DFT results

CaMg₃Ti₄N₈ (#1) by r²SCAN -> hole mass (harmonic mean over directions) 2.282 m_e
wolframite-type gallium orthotantalate (#13) by HSE (remark: doubtful) -> hole mass (harmonic mean over directions) 1.303 m_e